Calculated properties

chlorinated monoclinic HfO2(-111), with 2.3 terminal Cl and 6.9 bridging Cl per nm², recoil ejection of Cl from the surface, kick 50° from the outward normal at a random open azimuth to the Cl atom, which has 1 Cl-Hf bond to the surface and is outermost, 1.31 nm² cell at 0 K
functional: PBEsol on r²SCAN geometries
remark: not checked against measurements
energy to remove a neutral Cl atom to infinity without relaxation: 5.28 eV